Calculated properties

W substituted for Si at the (211) twin boundary of C11b-type WSi2, interface area per antisite atom A = 0.85 nm² / GGA-PBEsol (remark: not checked against measurements) / energy of the solute at its most stable segregation site minus that on a substitutional site in bulk WSi2 -3.23 eV